Computed values

With r2SCAN+rVV10, we obtain for a free-standing (112) slab of tetragonal (P42/nmc) Hf₀.₅Zr₀.₅O₂ with 16 cation layers (clean slab, Hf and Zr on alternating planes, indexed to a 3.6 × 3.6 × 5.2 Å bulk cell) (remark: not checked against measurements; it may have no barrier to the lower form; only metastable; the k-mesh can miss a band edge) an EA (bulk band edge, mean of both faces) of 2.44 eV.
Calculations on a vacuum-separated ZrO₂ (110) slab containing 8 cation planes and constructed from the non-centrosymmetric orthorhombic structure (space group Pca2_1) (unpassivated surfaces, 1×2 lateral cell, c as the polar axis) with PBEsol on r2SCAN+rVV10 geometries (remark: not checked against measurements) yield a surface energy (mean of both faces) of 1.53 J/m^2, an E_rel (reference: bulk monoclinic P21/c) of 494.8 meV per cation, an E_rel of the parent crystal (reference: bulk monoclinic P21/c) of 52.3 meV per cation and an absolute vacuum-level difference between the two surfaces of 0.00 eV.
Calculations on the gas-phase ion-pair formation e⁻ + ZnMe(NEtMe) → ZnMe⁻ + NEtMe⁺ (rearranged) + e⁻ with ωB97M-V//ωB97X-D3(BJ) (remark: not checked against measurements) yield a thermochemical onset at 0 K of 7.38 eV.
Calculations on the gas-phase reaction WCl4(OiPr)2 → WCl3(OiPr)2 + Cl with ωB97M-V//PBE0-D3(BJ) (remark: the functionals disagree widely) yield a BDE at 298 K of 234.9 kJ mol⁻¹, a Gibbs energy change on reaction at 298 K and 1 bar of 187 kJ mol⁻¹, a Gibbs energy change on reaction at 500 K and 1 bar of 155 kJ mol⁻¹ and a Gibbs energy change on reaction at 700 K and 1 bar of 123 kJ mol⁻¹.
Calculations on the C–Ti pair (neutral atoms, isolated) (lowest of the calculated electronic states) with scalar-relativistic r2SCAN yield a highest occupied molecular orbital energy at a separation of 1.4 Å of -3.72 eV.
Calculations on vacancy-trapped carbon in copper (Fm3̄m) (C adjacent to 5 Cu) with RPBE on rescaled r2SCAN geometries (remark: not checked against measurements) yield a ZPE-uncorrected E_bind(C_i–vacancy) with attraction taken as positive of 0.03 eV and a trapping energy of interstitial carbon at the vacancy (positive if trapping is favourable, including r2SCAN zero-point energy) of 0.05 eV.
With HSE06 ΔSCF on r2SCAN+rVV10 geometries, we obtain for an N atom (in C8H24N4Ta; bonded to 2 C and Ta, and to Si of the surface) of reacted Ta(NMe2)5 (split into C6H18N3Ta (on Si) and 2 × C2H6N (on Si)) on bare Si(100) in the p(2×2) buckled-dimer reconstruction (adsorbate coverage of 0.85 per nm²) (remark: not checked against measurements; other products may be lower) a core-level N 1s binding-energy shift (relative to N bonded to 2 C and Ta in gaseous Ta(NMe2)5, the mean over its unlike such atoms) of 1.22 eV.
With LAK on r2SCAN geometries, we obtain for a Zn atom (neighbours O at 1.93, 1.96 and 2.01 Å; nearest metal Zn at 2.81 Å; 1.47 Å from the defect) with the most spin in its sphere at an O vacancy (charge +1; the missing O was bonded to 1 In and 3 Zn; nearest metals Zn at 1.5 Å, Zn at 2.1 Å, In at 2.5 Å, Zn at 3.5 Å and Ga at 3.6 Å) in amorphous InGaZnO_x (In/Ga/Zn molar ratio 2/1/2) (remark: not checked against measurements; a learned potential made the glass; it may ionize in a larger cell; the isotropic part lacks core polarization; this form is never the stable one in HSE06) a contact hyperfine coupling to the Zn-67 nucleus of 396 MHz, a ⁶⁷Zn hyperfine principal value (smallest in magnitude) of 384 MHz, a ⁶⁷Zn hyperfine coupling Ayy (intermediate-magnitude principal value) of 386 MHz and a largest-magnitude principal component of the zinc-67 hyperfine interaction of 419 MHz.